First-principles data

LAK on r2SCAN geometries gives an O atom (bonded to 1 In and 3 Zn; 2.68 Å from the defect) at an O vacancy (charge +2; the missing O was bonded to 1 In and 3 Zn; nearest metals Zn at 2.0 Å, In at 2.2 Å, Zn at 2.4 Å, Zn at 2.7 Å and Zn at 3.3 Å) in am-InGaZnO₄ (remark: such values missed their lab check; a learned potential made the glass; includes a lasting rearrangement of the glass) a ¹⁷O C_Q of 2.84 MHz.